First-principles data

- MoOCl4 on the mono-H-terminated diamond(100)-(2×1) surface, one H per dimer atom, intact molecule, surface coverage 0.99 nm^-2: r²SCAN+rVV10 (remark: the gap nearly closes, so it's sensitive to the cell and method) net charge of the adsorbed species by Bader partitioning -0.41 e, E_vac(after adsorption) − E_vac(before adsorption) 1.89 eV, size of the Hirshfeld-partitioned spin moment on the adsorbed species 0.44 Bohr magnetons
- Al(N(CH3)2)2 adsorbed on Al/Ni-terminated NiAl(110): rev-vdW-DF2 net charge of the adsorbed species by Bader analysis 0.25 e, work function change upon adsorption at one adsorbate per 0.94 nm² -1.39 eV, highest harmonic vibrational frequency of the adsorbate 2979 cm^-1
- CH2C* on Ni/Si-terminated NiSi(111): rev-vdW-DF2 net charge of the adsorbed species by Bader analysis -2.04 e, work function change upon adsorption at one adsorbate per 1.16 nm² -0.19 eV, highest harmonic vibrational frequency of the adsorbate 3005 cm^-1
- SiCl4 adsorbed on GaN(0001), with three F for every four top Ga atoms, coverage 0.95 per nm², intact: r²SCAN+rVV10 (remark: partly dissociated, with a bond stretched by over 18%; the slab has an unscreened polarization field; at best metastable, as a reacted form is lower in r2SCAN+rVV10; a bond of the surface opens) net charge of the adsorbed species by Bader partitioning 0.49 e, E_vac(after adsorption) − E_vac(before adsorption) -0.15 eV
- RuO4 on the (0001) surface of ruthenium precovered with 5.9 NH species per nm², A = 1.02 nm²: rev-vdW-DF2 (remark: an adsorbed state may be short-lived) net charge of the adsorbed species by Bader analysis -2.18 e, work function shift upon adsorption 0.50 eV, highest harmonic vibrational frequency of the adsorbate 657 cm^-1
- Ta(NH2)F2_ad on N-term. ε-TaN(10-11): rev-vdW-DF2 net charge of the adsorbed species by Bader analysis 0.15 e, work function change upon adsorption at one adsorbate per 1.12 nm² 0.14 eV, highest harmonic vibrational frequency of the adsorbate 3442 cm^-1
- NF3 adsorbed on AlN(0001), with NH2 on three in four of the top Al atoms and NH3 on the rest, coverage 1.00 per nm², intact: r²SCAN+rVV10 (remark: the slab has an unscreened polarization field) net charge of the adsorbed species by Bader partitioning -0.02 e, E_vac(after adsorption) − E_vac(before adsorption) 0.09 eV
- SiH2(NEt2)2 adsorbed on bare anatase TiO2(101), intact molecule, surface coverage 0.52 nm^-2: r²SCAN+rVV10 (remark: partly dissociated, with a bond stretched by over 18%; at best metastable, as a reacted form is lower in r2SCAN+rVV10) net charge of the adsorbed species by Bader partitioning 0.42 e, E_vac(after adsorption) − E_vac(before adsorption) -0.63 eV
- octafluorocyclobutane adsorbed on bare Co(0001), coverage 1.19 per nm², intact: r²SCAN+rVV10 net charge of the adsorbed species by Bader partitioning -0.09 e, Δφ upon adsorption -0.23 eV, size of the Hirshfeld-partitioned spin moment on the adsorbed species 0.04 Bohr magnetons
- atomic P adsorbed on Al-terminated Al3Ta(110): rev-vdW-DF2 net charge of the adsorbed species by Bader analysis -1.62 e, work function change upon adsorption at one adsorbate per 1.4 nm² 0.31 eV, highest harmonic vibrational frequency of the adsorbate 327 cm^-1
- CO2 on clean β-Ga2O3(010), intact molecule, surface coverage 0.73 nm^-2: r²SCAN+rVV10 (remark: the surface is metastable, as it has a lower form) net charge of the adsorbed species by Bader partitioning -0.15 e, E_vac(after adsorption) − E_vac(before adsorption) 0.12 eV
- adsorbed cyclo[C(CH2CH3)(SiH)CHCHCHCH] on the Si-terminated NiSi2(111) surface: rev-vdW-DF2 net charge of the adsorbed species by Bader analysis -0.86 e, work function change upon adsorption at one adsorbate per 1.15 nm² -0.54 eV, highest harmonic vibrational frequency of the adsorbate 3089 cm^-1
- RuO4 on partially silylated alpha-cristobalite SiO2(101) with 2.4 OSiMe3 and 2.4 OH per nm², intact molecule, surface coverage 0.61 nm^-2: r²SCAN+rVV10 (remark: one of several forms of this termination; at best metastable, as a reacted form is lower in r2SCAN+rVV10) net charge of the adsorbed species by Bader partitioning -0.06 e, E_vac(after adsorption) − E_vac(before adsorption) 0.08 eV
- RhO(CH2CHCH2) adsorbed on Rh(111): rev-vdW-DF2 net charge of the adsorbed species by Bader analysis -0.42 e, work function change upon adsorption at one adsorbate per 1.01 nm² -0.67 eV, highest harmonic vibrational frequency of the adsorbate 3107 cm^-1
- BBB adsorbed at the Si-terminated (011) face of MnP-structured RhSi, with axes b < a < c: rev-vdW-DF2 net charge of the adsorbed species by Bader analysis -1.07 e, work function change upon adsorption at one adsorbate per 1.58 nm² 0.12 eV, highest harmonic vibrational frequency of the adsorbate 1075 cm^-1
- Mo(CO)2(NO) adsorbed on Mo(321): rev-vdW-DF2 (remark: some starts fell apart, so it may be short-lived) net charge of the adsorbed species by Bader analysis -3.39 e, work function change upon adsorption at one adsorbate per 1.11 nm² 0.25 eV, highest harmonic vibrational frequency of the adsorbate 993 cm^-1